DFT results

Task: estimate the transition-state theory on HSE06-D3(BJ)//r2SCAN+rVV10 result for the reaction Mo(CO)6 → MoC6O6* (in which its C bonds to the surface's O) on aminated m-HfO2(001) slab carrying bridge-bonded NH2 (3.8 nm⁻²) and bridge-bonded OH (3.8 nm⁻²) (1.06 nm² supercell, gas pressure 10 Pa) (remark: r2SCAN+rVV10 missed its lab check on sticking probabilities; the slab has a lower form; with estimated vibrations).
Answer: log10 k_fwd (k_fwd in s⁻¹, adsorbed reactant) at 250 °C 5.4